Simulation summary

Crystal	Space group	Case	measured	Functional	Computed band gap [eV]
YSc3In2N6	P3m1, #156	-	-	GGA-PBEsol	0.5
MoVRuC	P-3m1, #164	-	-	HSE	0.0
Zn4S3Se	P-4m2, #115	-	-	LDA	1.6
Ca2RhNiGe2	P-4m2, #115	-	-	HISS	0.0
rutile iridium oxide	-	+3% uniaxial strain along [001]	unstrained IrO2 (rutile, P42/mnm): band gap 0 eV (metallic, no gap)	GGA-PBEsol	0.0
Sc2BiSbO8	Cmmm, #65	-	-	PBE0-1/3	3.6
Al2WO6	P-31m, #162	at 10 GPa	-	B3PW91	4.2
Cs2RuZnC6N6	Fm-3m, #225	-	-	HSE	5.8
NiZnGaAl	F-43m, #216	-	-	r²SCAN+rVV10	0.0
RaGa2H6	R3m, #160	-	-	rVV10	2.3
Ba2CoAuN	P4/mmm, #123	at 3 GPa	-	r²SCAN+rVV10	0.0
MoSTe	R3m	+1% biaxial strain in the (0001) plane	-	HSE06+D3(BJ)	0.9
SrLaO4	Cm	+2.25% biaxial strain in the (100) plane, other dimensions held	-	WC	0.0
Co2NiAl	P4/mmm, #123	-2% uniaxial strain along [110]	-	HSE03	0.0
Be3Mg2CdSe6	C2, #5	-	-	LDA	2.3
RbTlPdF3Br	Pm	-2% biaxial strain in the (001) plane	-	evGW0@r²SCAN	4.5
Ag2CdSnS2Se2	Fmm2	-	-	r²SCAN	0.3
3R-copper indium oxide	-	-	-	PBEsol+D3	0.3
CsAg2ScP2O8	P-3m1, #164	on the lattice of CsK2ScP2O8	-	HSE	3.9
tetragonal zircon bismuth vanadate	-	-	-	HSE12	4.1
CdHgZn3Se5	R3m, #160	on the lattice of CdHgZn3S5	-	GGA-PBEsol	0.5
Ti3Cu4	I4/mmm, #139	-2% biaxial strain in the (001) plane	-	r²SCAN	0.0
Al5As2Sb3	R3m, #160	-	-	MN15	2.6
BaYAuTe3	P21/m, #11	-	-	B1WC	1.0